Calculated properties

With r²SCAN, we obtain for Ca5Cu2 (C2/c) an ω$_{p}$ of 3.06 eV, an RMS Fermi velocity of 3.72 ×10⁵ m/s, a ρλ of 20.8 ×10⁻¹⁶ Ω m², a ħω_p,min of 2.97 eV, an ω$_{p}$,max of 3.20 eV and a ρλ product along the best axis of 19.1 ×10⁻¹⁶ Ω m².
Calculations on Ni$_{2}$GaGe$_{3}$ (C222$_{1}$, no. 20) with r²SCAN yield an ω$_{p}$ of 4.39 eV, an RMS Fermi velocity of 6.74 ×10⁵ m/s, a ρλ of 19.5 ×10⁻¹⁶ Ω m², a ħω_p,min of 2.99 eV, an ω$_{p}$,max of 5.06 eV and a ρλ product along the best axis of 16.4 ×10⁻¹⁶ Ω m².
With r²SCAN, we obtain for Ca$_{3}$Ni$_{2}$Si$_{3}$ (Cmcm, no. 63) an ω$_{p}$ of 3.66 eV, an RMS Fermi velocity of 4.17 ×10⁵ m/s, a ρλ of 16.7 ×10⁻¹⁶ Ω m², a ħω_p,min of 2.38 eV, an ω$_{p}$,max of 4.80 eV and a ρλ product along the best axis of 10.1 ×10⁻¹⁶ Ω m².
Calculations on InGa$_{3}$ (Cmcm, no. 63) with r²SCAN yield an ω$_{p}$ of 6.92 eV, an RMS Fermi velocity of 10.7 ×10⁵ m/s, a ρλ of 11.7 ×10⁻¹⁶ Ω m², a ħω_p,min of 6.56 eV, an ω$_{p}$,max of 7.17 eV and a ρλ product along the best axis of 10.9 ×10⁻¹⁶ Ω m².
Calculations on La$_{2}$Ni$_{3}$Ga$_{2}$ (Cmcm, no. 63) with r²SCAN yield an ω$_{p}$ of 3.00 eV, an RMS Fermi velocity of 3.20 ×10⁵ m/s, a ρλ of 18.6 ×10⁻¹⁶ Ω m², a ħω_p,min of 2.79 eV, an ω$_{p}$,max of 3.32 eV and a ρλ product along the best axis of 14.1 ×10⁻¹⁶ Ω m².
Calculations on Y4In (C2/m) with r²SCAN yield an ω$_{p}$ of 1.77 eV, an RMS Fermi velocity of 2.20 ×10⁵ m/s, a ρλ of 37.4 ×10⁻¹⁶ Ω m², a ħω_p,min of 1.48 eV, an ω$_{p}$,max of 1.94 eV and a ρλ product along the best axis of 31.2 ×10⁻¹⁶ Ω m².
Calculations on VRuP (P-62m) with r²SCAN yield an ω$_{p}$ of 2.13 eV, an RMS Fermi velocity of 1.91 ×10⁵ m/s, a ρλ of 24.8 ×10⁻¹⁶ Ω m², a ħω_p,min of 1.56 eV, an ω$_{p}$,max of 2.95 eV and a ρλ product along the best axis of 16.0 ×10⁻¹⁶ Ω m².
With r²SCAN, we obtain for Sc2Zr3Ge4 (P21/c) an ω$_{p}$ of 2.09 eV, an RMS Fermi velocity of 2.38 ×10⁵ m/s, a ρλ of 28.6 ×10⁻¹⁶ Ω m², a ħω_p,min of 1.82 eV, an ω$_{p}$,max of 2.35 eV and a ρλ product along the best axis of 23.1 ×10⁻¹⁶ Ω m².
With r²SCAN, we obtain for Mn$_{4}$Sb$_{3}$Te (P$\bar{6}$m2, no. 187) an ω$_{p}$ of 2.68 eV, an RMS Fermi velocity of 4.19 ×10⁵ m/s, a ρλ of 31.1 ×10⁻¹⁶ Ω m², a ħω_p,min of 0.87 eV, an ω$_{p}$,max of 3.23 eV and a ρλ product along the best axis of 21.6 ×10⁻¹⁶ Ω m².
With r2SCAN+rVV10, we obtain for BaTeSe3 (P21/c) an ω$_{p}$ of 2.38 eV, an RMS Fermi velocity of 6.39 ×10⁵ m/s, a ρλ of 58.0 ×10⁻¹⁶ Ω m², a ħω_p,min of 0.32 eV, an ω$_{p}$,max of 3.96 eV and a ρλ product along the best axis of 21.3 ×10⁻¹⁶ Ω m².
Calculations on Ta5Nb4Mo (P4/mmm) with r²SCAN yield an ω$_{p}$ of 7.52 eV, an RMS Fermi velocity of 5.61 ×10⁵ m/s, a ρλ of 5.23 ×10⁻¹⁶ Ω m², a ħω_p,min of 6.22 eV, an ω$_{p}$,max of 8.09 eV and a ρλ product along the best axis of 4.45 ×10⁻¹⁶ Ω m².
Calculations on Fe4Ni15Ge (P4/mmm) with r²SCAN yield an ω$_{p}$ of 4.55 eV, an RMS Fermi velocity of 3.82 ×10⁵ m/s, a ρλ of 12.7 ×10⁻¹⁶ Ω m², a ħω_p,min of 3.99 eV, an ω$_{p}$,max of 4.80 eV and a ρλ product along the best axis of 11.1 ×10⁻¹⁶ Ω m².
Calculations on BaRh$_{2}$Cu (R3m, no. 160) with r²SCAN yield an ω$_{p}$ of 3.24 eV, an RMS Fermi velocity of 3.31 ×10⁵ m/s, a ρλ of 18.3 ×10⁻¹⁶ Ω m², a ħω_p,min of 0.88 eV, an ω$_{p}$,max of 3.92 eV and a ρλ product along the best axis of 12.4 ×10⁻¹⁶ Ω m².
Calculations on CaZn$_{11}$ (I4$_{1}$/amd, no. 141) with r²SCAN yield an ω$_{p}$ of 4.30 eV, an RMS Fermi velocity of 8.15 ×10⁵ m/s, a ρλ of 23.3 ×10⁻¹⁶ Ω m², a ħω_p,min of 3.94 eV, an ω$_{p}$,max of 4.46 eV and a ρλ product along the best axis of 21.9 ×10⁻¹⁶ Ω m².
Calculations on TiTaMoRh (F-43m) with r²SCAN yield an ω$_{p}$ of 3.81 eV, an RMS Fermi velocity of 4.96 ×10⁵ m/s and a ρλ of 18.6 ×10⁻¹⁶ Ω m².
Calculations on SrSn$_{3}$ (R$\bar{3}$m, no. 166) with r²SCAN yield an ω$_{p}$ of 3.35 eV, an RMS Fermi velocity of 5.69 ×10⁵ m/s, a ρλ of 27.7 ×10⁻¹⁶ Ω m², a ħω_p,min of 3.26 eV, an ω$_{p}$,max of 3.51 eV and a ρλ product along the best axis of 25.7 ×10⁻¹⁶ Ω m².
With r²SCAN, we obtain for BaAg5In2 (Immm) an ω$_{p}$ of 4.88 eV, an RMS Fermi velocity of 7.21 ×10⁵ m/s, a ρλ of 15.8 ×10⁻¹⁶ Ω m², a ħω_p,min of 4.33 eV, an ω$_{p}$,max of 5.45 eV and a ρλ product along the best axis of 12.9 ×10⁻¹⁶ Ω m².
With r²SCAN, we obtain for Zr$_{4}$PdC$_{2}$ (Cmcm, no. 63) an ω$_{p}$ of 2.92 eV, an RMS Fermi velocity of 3.27 ×10⁵ m/s, a ρλ of 19.9 ×10⁻¹⁶ Ω m², a ħω_p,min of 1.58 eV, an ω$_{p}$,max of 4.16 eV and a ρλ product along the best axis of 10.1 ×10⁻¹⁶ Ω m².
With r²SCAN, we obtain for Ca$_{3}$AuSn$_{3}$ (C2/m, no. 12) an ω$_{p}$ of 2.59 eV, an RMS Fermi velocity of 5.34 ×10⁵ m/s, a ρλ of 41.0 ×10⁻¹⁶ Ω m², a ħω_p,min of 1.75 eV, an ω$_{p}$,max of 3.55 eV and a ρλ product along the best axis of 24.0 ×10⁻¹⁶ Ω m².
With r²SCAN, we obtain for V$_{2}$RhIr (Cmmm, no. 65) an ω$_{p}$ of 4.70 eV, an RMS Fermi velocity of 3.72 ×10⁵ m/s, a ρλ of 9.67 ×10⁻¹⁶ Ω m², a ħω_p,min of 3.63 eV, an ω$_{p}$,max of 5.61 eV and a ρλ product along the best axis of 6.28 ×10⁻¹⁶ Ω m².
With r²SCAN, we obtain for RuRhIn$_{2}$ (Fm$\bar{3}$m, no. 225) an ω$_{p}$ of 5.42 eV, an RMS Fermi velocity of 7.65 ×10⁵ m/s and a ρλ of 13.2 ×10⁻¹⁶ Ω m².
With r²SCAN, we obtain for TiNb3Ga2 (Cmmm) an ω$_{p}$ of 3.64 eV, an RMS Fermi velocity of 3.66 ×10⁵ m/s, a ρλ of 14.8 ×10⁻¹⁶ Ω m², a ħω_p,min of 3.02 eV, an ω$_{p}$,max of 3.99 eV and a ρλ product along the best axis of 12.7 ×10⁻¹⁶ Ω m².
Calculations on Na$_{4}$Pu$_{3}$HfTe$_{8}$ (R$\bar{3}$m, no. 166) with r2SCAN+rVV10 yield an ω$_{p}$ of 0.45 eV, an RMS Fermi velocity of 0.67 ×10⁵ m/s, a ρλ of 197 ×10⁻¹⁶ Ω m², a ħω_p,min of 0.20 eV, an ω$_{p}$,max of 0.53 eV and a ρλ product along the best axis of 141 ×10⁻¹⁶ Ω m².
With r²SCAN, we obtain for HfFe$_{2}$Al$_{5}$ (I4/mmm, no. 139) an ω$_{p}$ of 3.54 eV, an RMS Fermi velocity of 3.76 ×10⁵ m/s, a ρλ of 19.8 ×10⁻¹⁶ Ω m², a ħω_p,min of 2.50 eV, an ω$_{p}$,max of 3.96 eV and a ρλ product along the best axis of 16.6 ×10⁻¹⁶ Ω m².
With r²SCAN, we obtain for Ru$_{2}$Ir$_{3}$ (C2/c, no. 15) an ω$_{p}$ of 7.19 eV, an RMS Fermi velocity of 5.37 ×10⁵ m/s, a ρλ of 5.57 ×10⁻¹⁶ Ω m², a ħω_p,min of 7.02 eV, an ω$_{p}$,max of 7.42 eV and a ρλ product along the best axis of 4.90 ×10⁻¹⁶ Ω m².
With r²SCAN, we obtain for Ag2In6Sn (C2/m) an ω$_{p}$ of 6.06 eV, an RMS Fermi velocity of 10.1 ×10⁵ m/s, a ρλ of 14.1 ×10⁻¹⁶ Ω m², a ħω_p,min of 5.85 eV, an ω$_{p}$,max of 6.33 eV and a ρλ product along the best axis of 13.2 ×10⁻¹⁶ Ω m².
With r²SCAN, we obtain for Zn4GaAl5 (C2/m) an ω$_{p}$ of 10.58 eV, an RMS Fermi velocity of 13.5 ×10⁵ m/s, a ρλ of 6.32 ×10⁻¹⁶ Ω m², a ħω_p,min of 9.25 eV, an ω$_{p}$,max of 11.35 eV and a ρλ product along the best axis of 5.63 ×10⁻¹⁶ Ω m².
With r²SCAN, we obtain for Mg$_{3}$GaSn$_{2}$ (C2/c, no. 15) an ω$_{p}$ of 6.40 eV, an RMS Fermi velocity of 9.74 ×10⁵ m/s, a ρλ of 12.5 ×10⁻¹⁶ Ω m², a ħω_p,min of 5.51 eV, an ω$_{p}$,max of 7.64 eV and a ρλ product along the best axis of 9.04 ×10⁻¹⁶ Ω m².
With r²SCAN, we obtain for Fe8Si (I4/mmm) an ω$_{p}$ of 5.03 eV, an RMS Fermi velocity of 4.42 ×10⁵ m/s, a ρλ of 10.2 ×10⁻¹⁶ Ω m², a ħω_p,min of 5.01 eV, an ω$_{p}$,max of 5.08 eV and a ρλ product along the best axis of 9.34 ×10⁻¹⁶ Ω m².
With r²SCAN, we obtain for Au$_{2}$AgAl (I4/mmm, no. 139) an ω$_{p}$ of 8.89 eV, an RMS Fermi velocity of 14.2 ×10⁵ m/s, a ρλ of 8.86 ×10⁻¹⁶ Ω m², a ħω_p,min of 8.85 eV, an ω$_{p}$,max of 8.97 eV and a ρλ product along the best axis of 8.66 ×10⁻¹⁶ Ω m².
Calculations on Ca6CuSb2 (P-62m) with r2SCAN+rVV10 yield an ω$_{p}$ of 1.61 eV, an RMS Fermi velocity of 5.06 ×10⁵ m/s, a ρλ of 103 ×10⁻¹⁶ Ω m², a ħω_p,min of 0.39 eV, an ω$_{p}$,max of 2.74 eV and a ρλ product along the best axis of 37.7 ×10⁻¹⁶ Ω m².
With r²SCAN, we obtain for Mg$_{3}$Zn$_{4}$Ga$_{4}$ (Immm, no. 71) an ω$_{p}$ of 7.04 eV, an RMS Fermi velocity of 11.6 ×10⁵ m/s, a ρλ of 12.4 ×10⁻¹⁶ Ω m², a ħω_p,min of 4.29 eV, an ω$_{p}$,max of 9.30 eV and a ρλ product along the best axis of 8.26 ×10⁻¹⁶ Ω m².